Calculated properties

With PBEsol, we obtain for CdHg4S2Se3 [I-4m2] a ΔHf of -0.27 eV/atom. With OFR2, we obtain for Br substituting for Te (site 2 of 2) in In4SbTe3 [I4/mmm] (1 in 12) (remark: doubtful: it includes the strain energy of another functional's geometry) an energy of substitution of -0.50 eV. With TASK, we obtain for Cu3VSTe3 [R3m] (remark: doubtful) an average electron effective mass of 2.91 m₀. With r2SCAN, we obtain for the (001) surface plane of SnGe2 [I41/amd] (4.5 Å layer with hydrogen surface passivation) a z_max − z_min of the non-H nuclei in the slab of 3.011 Å and a shortest distance between non-H atoms of 2.595 Å.